Calculations on F₄MnPd (space group #148) with r2SCAN+U yield a calculated energy gap of 1.3 eV.

With HSE06, we obtain for CaO₂V (space group #166) a calculated energy gap of 3.3 eV.

Calculations on SiP2O7 (space group C2) with r²SCAN yield a calculated energy gap of 6.9 eV.

Calculations on Na₂O₆RuTa (space group #14) with HSE06 yield a calculated energy gap of 1.4 eV.

Calculations on Ga₂MoSe₆ (space group #194) with r2SCAN+rVV10 yield a calculated energy gap of 0.0 eV.

Calculations on Al₂CoSi (space group #62) with r²SCAN yield a calculated energy gap of 0.0 eV.

Calculations on BaCs₂I₄ (space group #148) with HSE06 yield a calculated energy gap of 4.6 eV.

With r2SCAN+rVV10, we obtain for InN₃Ti₃ (space group #129) a calculated energy gap of 0.0 eV.

Calculations on Co₃Cu₂O₅ (space group #156) with r2SCAN+U yield a calculated energy gap of 1.0 eV.

With HSE06, we obtain for AgFe₂LiS₄ (space group #7) a calculated energy gap of 2.1 eV.

Calculations on ordered NiTe₀.₅S₀.₅ (space group #7) (without spin polarization) with r2SCAN+rVV10 yield a calculated energy gap of 0.0 eV.

Calculations on B₉Bi₂S₉ (space group #164) with HSE06 yield a calculated energy gap of 0.6 eV.

With HSE06, we obtain for ordered Sr₀.₅Ca₀.₅GeO₃ (space group #31) a calculated energy gap of 3.0 eV.

Calculations on Fe₂GeN₄Zn (space group #166) with r²SCAN yield a calculated energy gap of 0.6 eV.

With r²SCAN, we obtain for Bi₃CeIr₄O₁₄ (space group #166) a calculated energy gap of 0.0 eV.

With r2SCAN+U, we obtain for AlCrO₄Zn (space group #74) a calculated energy gap of 3.5 eV.

Calculations on Br₂Ca₃O₂ (space group #12) with HSE06 yield a calculated energy gap of 4.8 eV.

With HSE06, we obtain for LiBiO3 (space group Pccn) a calculated energy gap of 1.7 eV. In the lab, it shows a band gap of 1.63 eV.

With r2SCANh, we obtain for NaLuZnWO6 (space group P21) a calculated energy gap of 4.6 eV.

Calculations on Hg₂I₂Se₂Zn (space group #5) with HSE06 yield a calculated energy gap of 2.1 eV.

With HSE06, we obtain for Cs₁₀Ge₄Pt₃ (space group #121) a calculated energy gap of 1.5 eV.

With r2SCAN+rVV10, we obtain for AsHfMg₂ (space group #25) a calculated energy gap of 0.0 eV.

With HSE06, we obtain for CuSTeY (space group #156) a calculated energy gap of 1.7 eV.

Calculations on Co₂O₅P (space group #15) with HSE06 yield a calculated energy gap of 2.0 eV.